Compound & Symmetry & Theory & Result \\
\hline
AgAuBi & F-43m & DFT-r2SCAN & electron occupation of the 4d subshell per silver atom 9.9; normalized first moment of the occupied Ag 4d projected density of states about E$_{F}$ -4.41 eV; electron occupation of the 5d subshell per gold atom 9.7; normalized first moment of the occupied Au 5d projected density of states about E$_{F}$ -4.88 eV; electron occupation of the 6s subshell per bismuth atom 1.9; normalized first moment of the occupied Bi 6s projected density of states about E$_{F}$ -11.14 eV \\
rhombohedral GeAs$_{3}$ & R$\bar{3}$m & r2SCAN+rVV10 & electron occupation of the 4p subshell per arsenic atom 3.2; normalized first moment of the occupied As 4p projected density of states about E$_{F}$ -3.76 eV \\
perovskite sodium metaantimonate & - & DFT-r2SCAN & electron occupation of the 5s subshell per antimony atom 0.6; Sb 5s-band center vs. VBM (occupied states) -8.20 eV; electron occupation of the 5p subshell per antimony atom 1.1; Sb 5p-band center vs. VBM (occupied states) -4.77 eV; electron occupation of the 2p subshell per oxygen atom 5.1; O 2p-band center vs. VBM (occupied states) -2.00 eV \\
rhombohedral cadmium monoxide & R3m & DFT-r2SCAN & electron occupation of the 4d subshell per cadmium atom 9.9; Cd 4d-band center vs. VBM (occupied states) -6.51 eV; electron occupation of the 2p subshell per oxygen atom 5.3; O 2p-band center vs. VBM (occupied states) -1.97 eV \\
rhombohedral Rb$_{3}$La$_{3}$ZrSe$_{8}$ & R$\bar{3}$m & r2SCAN+rVV10 & electron occupation of the 4p subshell per selenium atom 4.8; Se 4p-band center vs. VBM (occupied states) -1.30 eV \\
NiNbSrAs₂ & I4̄m2, No. 119 & DFT-r2SCAN & electron occupation of the 4p subshell per arsenic atom 4.0; normalized first moment of the occupied As 4p projected density of states about E$_{F}$ -3.87 eV \\
InAlO3 & P63/mmc & DFT-r2SCAN & electron occupation of the 2p subshell per oxygen atom 5.1; O 2p-band center vs. VBM (occupied states) -2.59 eV \\
orthorhombic RaVS$_{3}$ & Cmc2$_{1}$ & DFT-r2SCAN & electron occupation of the 3d subshell per vanadium atom 3.7; V 3d-band center vs. VBM (occupied states) -2.60 eV; electron occupation of the 3p subshell per sulfur atom 4.9; S 3p-band center vs. VBM (occupied states) -2.81 eV \\
tetragonal CeCdPa$_{2}$O$_{8}$ & I$\bar{4}$m2 & DFT-r2SCAN & electron occupation of the 6d subshell per protactinium atom 1.5; Pa 6d-band center vs. VBM (occupied states) -3.32 eV; electron occupation of the 5f subshell per protactinium atom 1.4; Pa 5f-band center vs. VBM (occupied states) -1.75 eV; electron occupation of the 2p subshell per oxygen atom 4.7; O 2p-band center vs. VBM (occupied states) -2.08 eV \\
orthorhombic Ca$_{2}$RuPtSn$_{4}$ & Amm2 & DFT-r2SCAN & electron occupation of the 4d subshell per ruthenium atom 7.7; normalized first moment of the occupied Ru 4d projected density of states about E$_{F}$ -1.90 eV; electron occupation of the 5d subshell per platinum atom 9.1; normalized first moment of the occupied Pt 5d projected density of states about E$_{F}$ -3.76 eV; electron occupation of the 5s subshell per tin atom 1.5; normalized first moment of the occupied Sn 5s projected density of states about E$_{F}$ -7.67 eV \\
EuRuTeO6 & P-31c & DFT-r2SCAN & electron occupation of the 5s subshell per tellurium atom 0.8; normalized first moment of the occupied Te 5s projected density of states about E$_{F}$ -10.97 eV; electron occupation of the 5p subshell per tellurium atom 1.3; normalized first moment of the occupied Te 5p projected density of states about E$_{F}$ -7.52 eV; electron occupation of the 2p subshell per oxygen atom 4.9; normalized first moment of the occupied O 2p projected density of states about E$_{F}$ -4.75 eV \\
monoclinic TlGdP$_{4}$O$_{12}$ & C2/c & DFT-r2SCAN & electron occupation of the 6s subshell per thallium atom 1.9; Tl 6s-band center vs. VBM (occupied states) -1.91 eV; electron occupation of the 6p subshell per thallium atom 0.4; Tl 6p-band center vs. VBM (occupied states) -2.92 eV; electron occupation of the 5d subshell per gadolinium atom 1.1; Gd 5d-band center vs. VBM (occupied states) -3.75 eV \\
Mg2Pd4SnSb & R-3m & DFT-r2SCAN & electron occupation of the 4d subshell per palladium atom 9.5; normalized first moment of the occupied Pd 4d projected density of states about E$_{F}$ -3.39 eV; electron occupation of the 5s subshell per tin atom 1.4; normalized first moment of the occupied Sn 5s projected density of states about E$_{F}$ -8.36 eV; electron occupation of the 5p subshell per tin atom 3.2; normalized first moment of the occupied Sn 5p projected density of states about E$_{F}$ -3.72 eV \\
C6H4BrN3O4 & P21/c & r2SCAN+rVV10 & electron occupation of the 2p subshell per carbon atom 2.5; C 2p-band center vs. VBM (occupied states) -5.31 eV; electron occupation of the 1s subshell per hydrogen atom 0.5; H 1s-band center vs. VBM (occupied states) -6.87 eV; electron occupation of the 2p subshell per oxygen atom 4.4; O 2p-band center vs. VBM (occupied states) -3.67 eV \\
monoclinic NaVTeO$_{5}$ & P2$_{1}$/c & DFT-r2SCAN & electron occupation of the 3d subshell per vanadium atom 3.0; V 3d-band center vs. VBM (occupied states) -3.16 eV; electron occupation of the 5s subshell per tellurium atom 1.4; Te 5s-band center vs. VBM (occupied states) -8.02 eV; electron occupation of the 5p subshell per tellurium atom 1.8; Te 5p-band center vs. VBM (occupied states) -4.40 eV \\
monoclinic IrPtSb$_{4}$ & P2$_{1}$/c & DFT-r2SCAN & electron occupation of the 5p subshell per antimony atom 3.2; normalized first moment of the occupied Sb 5p projected density of states about E$_{F}$ -3.07 eV \\
tetragonal Mg$_{3}$Ag$_{2}$Sn & P4/mmm & DFT-r2SCAN & electron occupation of the 4d subshell per silver atom 9.9; normalized first moment of the occupied Ag 4d projected density of states about E$_{F}$ -5.44 eV; electron occupation of the 5s subshell per tin atom 1.8; normalized first moment of the occupied Sn 5s projected density of states about E$_{F}$ -7.21 eV; electron occupation of the 5p subshell per tin atom 3.4; normalized first moment of the occupied Sn 5p projected density of states about E$_{F}$ -3.09 eV \\
trigonal Gd$_{2}$GeCl$_{2}$ & P$\bar{3}$m1 & r2SCAN+rVV10 & electron occupation of the 5d subshell per gadolinium atom 1.8; Gd 5d-band center vs. VBM (occupied states) -2.75 eV; electron occupation of the 4f subshell per gadolinium atom 7.1; Gd 4f-band center vs. VBM (occupied states) -5.38 eV; electron occupation of the 4s subshell per germanium atom 1.3; Ge 4s-band center vs. VBM (occupied states) -7.66 eV \\
cubic Laves phase SmRh$_{2}$ & - & DFT-r2SCAN & electron occupation of the 5d subshell per samarium atom 2.1; normalized first moment of the occupied Sm 5d projected density of states about E$_{F}$ -2.59 eV; electron occupation of the 4d subshell per rhodium atom 8.3; normalized first moment of the occupied Rh 4d projected density of states about E$_{F}$ -2.48 eV \\
Mg4Rh3Pt & I4/mmm & DFT-r2SCAN & electron occupation of the 4d subshell per rhodium atom 8.9; normalized first moment of the occupied Rh 4d projected density of states about E$_{F}$ -1.76 eV; electron occupation of the 5d subshell per platinum atom 9.4; normalized first moment of the occupied Pt 5d projected density of states about E$_{F}$ -3.14 eV \\
tetragonal La$_{2}$SnSb$_{4}$ & P$\bar{4}$m2 & r2SCAN+rVV10 & electron occupation of the 5d subshell per lanthanum atom 2.2; normalized first moment of the occupied La 5d projected density of states about E$_{F}$ -2.73 eV; electron occupation of the 4f subshell per lanthanum atom 0.2; normalized first moment of the occupied La 4f projected density of states about E$_{F}$ -1.79 eV; electron occupation of the 5s subshell per tin atom 1.7; normalized first moment of the occupied Sn 5s projected density of states about E$_{F}$ -7.13 eV \\
orthorhombic NbMoGe & Pnma & DFT-r2SCAN & electron occupation of the 4p subshell per germanium atom 2.8; normalized first moment of the occupied Ge 4p projected density of states about E$_{F}$ -4.11 eV \\
monoclinic red prussiate of potash & P2$_{1}$/c & DFT-r2SCAN & electron occupation of the 3p subshell per potassium atom 6.0; K 3p-band center vs. VBM (occupied states) -11.80 eV; electron occupation of the 3d subshell per iron atom 6.6; Fe 3d-band center vs. VBM (occupied states) -2.14 eV; electron occupation of the 2p subshell per carbon atom 2.5; C 2p-band center vs. VBM (occupied states) -3.37 eV \\
BaPt3P2 & C2/m & DFT-r2SCAN & electron occupation of the 5p subshell per barium atom 6.0; Ba 5p-band center vs. VBM (occupied states) -13.30 eV; electron occupation of the 5d subshell per platinum atom 9.1; Pt 5d-band center vs. VBM (occupied states) -3.23 eV; electron occupation of the 3p subshell per phosphorus atom 3.7; P 3p-band center vs. VBM (occupied states) -4.56 eV \\